Computed values

| Crystal | Space group | System | Theory | Result |
|---|---|---|---|---|
| orthorhombic Ni-Ag-Cu-Al compound NiAgCuAl | No. 47 | - | MACE-MPA-0 (machine-learned potential) | VRH shear modulus G 42.78 GPa; polycrystalline Young's modulus (Hill) 116.1 GPa; ν_H 0.356; longitudinal sound velocity v_l (polycrystalline) 4.929 km s⁻¹; aggregate shear-wave velocity V_S 2.328 km s⁻¹; Θ_D (elastic) 327.4 K |
| tetragonal Nb-W-V compound NbW4V5 | No. 123 | - | PET-OMat-S (machine-learned potential) | VRH shear modulus G 42.05 GPa; polycrystalline Young's modulus (Hill) 118.5 GPa; C11 315.4 GPa; C12 176.1 GPa; C13 166.2 GPa; C33 306.2 GPa |
| tetragonal B2AsN | No. 115 | - | DFT (PBEsol) | VRH shear modulus G 165.5 GPa; polycrystalline Young's modulus (Hill) 394.8 GPa; C11 429.7 GPa; C12 93.66 GPa; C13 114.2 GPa; C33 425.3 GPa |
| trigonal BaNbP2O8 | No. 164 | - | SevenNet-0 (machine-learned potential) | VRH shear modulus G 17.22 GPa; polycrystalline Young's modulus (Hill) 47.37 GPa; C11 107.5 GPa; C12 77.43 GPa; C13 41.78 GPa; C33 69.77 GPa |
| Nb8Ni3Au | C2/m | - | MACE-MPA-0 (machine-learned potential) | VRH shear modulus G 47.55 GPa; polycrystalline Young's modulus (Hill) 131.8 GPa; ν_H 0.385; longitudinal sound velocity v_l (polycrystalline) 5.183 km s⁻¹; aggregate shear-wave velocity V_S 2.238 km s⁻¹; Θ_D (elastic) 297.1 K |
| tetragonal Pt-Pd-Ga compound Pt4Pd4Ga | No. 139 | - | MACE-MPA-0 (machine-learned potential) | VRH shear modulus G 54.55 GPa; polycrystalline Young's modulus (Hill) 150.0 GPa; C11 278.2 GPa; C12 136.9 GPa; C13 180.5 GPa; C33 240.4 GPa |
| monoclinic AsFI2 | No. 8 | - | rev-vdW-DF2 | VRH shear modulus G 6.93 GPa; polycrystalline Young's modulus (Hill) 17.30 GPa; ν_H 0.248 |
| hexagonal molybdenum germanide MoGe2 | No. 180 | - | DFT (PBEsol) | VRH shear modulus G 114.5 GPa; polycrystalline Young's modulus (Hill) 283.3 GPa; C11 318.8 GPa; C12 75.93 GPa; C13 116.5 GPa; C33 373.0 GPa |
| hexagonal Ba-Au compound BaAu2 | No. 191 | - | PET-OMAD-S (machine-learned potential) | VRH shear modulus G 16.72 GPa; polycrystalline Young's modulus (Hill) 45.08 GPa; ν_H 0.348; longitudinal sound velocity v_l (polycrystalline) 2.579 km s⁻¹; aggregate shear-wave velocity V_S 1.244 km s⁻¹; Θ_D (elastic) 138.4 K |
| hexagonal tantalum tungsten germanide TaWGe | No. 189 | - | PET-OMat-S (machine-learned potential) | VRH shear modulus G 97.14 GPa; polycrystalline Young's modulus (Hill) 254.3 GPa; C11 354.8 GPa; C12 175.5 GPa; C13 159.9 GPa; C33 305.1 GPa |
| orthorhombic copper rhodium tin selenide CuRhSnSe4 | No. 74 | - | MACE-MPA-0 (machine-learned potential) | VRH shear modulus G 26.02 GPa; polycrystalline Young's modulus (Hill) 69.00 GPa; ν_H 0.326; longitudinal sound velocity v_l (polycrystalline) 3.956 km s⁻¹; aggregate shear-wave velocity V_S 2.010 km s⁻¹; Θ_D (elastic) 238.9 K |
| PbSn2MgS4 | P2/m | - | PET-OMAD-S (machine-learned potential) | VRH shear modulus G 31.50 GPa; polycrystalline Young's modulus (Hill) 80.74 GPa; ν_H 0.281; longitudinal sound velocity v_l (polycrystalline) 4.362 km s⁻¹; aggregate shear-wave velocity V_S 2.406 km s⁻¹; Θ_D (elastic) 281.6 K |
| tetragonal Sc-Ru-Al compound ScRuAl5 | No. 123 | - | PET-OMat-S (machine-learned potential) | VRH shear modulus G 60.31 GPa; polycrystalline Young's modulus (Hill) 150.4 GPa; C11 183.9 GPa; C12 37.32 GPa; C13 73.35 GPa; C33 154.3 GPa |
| MoPtCo | P21/m | - | MACE-MPA-0 (machine-learned potential) | VRH shear modulus G 106.2 GPa; polycrystalline Young's modulus (Hill) 279.4 GPa; ν_H 0.316; longitudinal sound velocity v_l (polycrystalline) 5.304 km s⁻¹; aggregate shear-wave velocity V_S 2.751 km s⁻¹; Θ_D (elastic) 382.1 K |
| MgTa2S4 | Imm2 | - | SevenNet-0 (machine-learned potential) | VRH shear modulus G 32.59 GPa; polycrystalline Young's modulus (Hill) 87.85 GPa; ν_H 0.348; longitudinal sound velocity v_l (polycrystalline) 4.601 km s⁻¹; aggregate shear-wave velocity V_S 2.221 km s⁻¹; Θ_D (elastic) 281.2 K |
| tetragonal BeCdSnPbP4 | No. 82 | - | MACE-MPA-0 (machine-learned potential) | VRH shear modulus G 28.05 GPa; polycrystalline Young's modulus (Hill) 73.66 GPa; C11 92.08 GPa; C12 50.62 GPa; C13 52.45 GPa; C33 96.91 GPa |
| Zn3Mg3Se5Te | C2/m | - | PET-MAD-S 1.6 (machine-learned potential) | VRH shear modulus G 32.85 GPa; polycrystalline Young's modulus (Hill) 77.95 GPa; ν_H 0.186; longitudinal sound velocity v_l (polycrystalline) 4.021 km s⁻¹; aggregate shear-wave velocity V_S 2.496 km s⁻¹; Θ_D (elastic) 298.0 K |
| orthorhombic Sr-Au-Ag compound Sr4AuAg3 | No. 25 | - | SevenNet-0 (machine-learned potential) | VRH shear modulus G 11.73 GPa; polycrystalline Young's modulus (Hill) 31.08 GPa; ν_H 0.325; longitudinal sound velocity v_l (polycrystalline) 2.825 km s⁻¹; aggregate shear-wave velocity V_S 1.438 km s⁻¹; Θ_D (elastic) 151.3 K |
| tetragonal Co-Ir-Ag-Al compound CoIrAgAl3 | No. 139 | - | PET-OMat-S (machine-learned potential) | VRH shear modulus G 57.32 GPa; polycrystalline Young's modulus (Hill) 151.3 GPa; C11 244.1 GPa; C12 83.08 GPa; C13 118.7 GPa; C33 152.3 GPa |
| Co2NiAl2 | R3m | - | PET-OMat-S (machine-learned potential) | VRH shear modulus G 63.99 GPa; polycrystalline Young's modulus (Hill) 169.1 GPa; C11 289.6 GPa; C12 105.0 GPa; C13 81.78 GPa; C33 302.3 GPa |
| tetragonal Hf-Fe-Co compound Hf4Fe3Co | No. 123 | - | MACE-MPA-0 (machine-learned potential) | VRH shear modulus G 78.77 GPa; polycrystalline Young's modulus (Hill) 200.0 GPa; C11 263.7 GPa; C12 88.91 GPa; C13 85.70 GPa; C33 252.6 GPa |
| orthorhombic Co-Pt-Pd compound CoPtPd2 | No. 47 | - | MACE-MPA-0 (machine-learned potential) | VRH shear modulus G 71.37 GPa; polycrystalline Young's modulus (Hill) 190.4 GPa; ν_H 0.334; longitudinal sound velocity v_l (polycrystalline) 4.636 km s⁻¹; aggregate shear-wave velocity V_S 2.313 km s⁻¹; Θ_D (elastic) 316.6 K |
| trigonal ordered AlP0.5Sb0.5 | No. 156 | on the lattice of Ga2PSb | r2SCAN meta-GGA | VRH shear modulus G 38.88 GPa; polycrystalline Young's modulus (Hill) 98.89 GPa; C11 128.3 GPa; C12 47.52 GPa; C13 36.08 GPa |
| monoclinic CaOF | No. 12 | - | r2SCAN meta-GGA | VRH shear modulus G 44.96 GPa; polycrystalline Young's modulus (Hill) 116.4 GPa; ν_H 0.294; longitudinal sound velocity v_l (polycrystalline) 6.964 km s⁻¹; aggregate shear-wave velocity V_S 3.758 km s⁻¹ |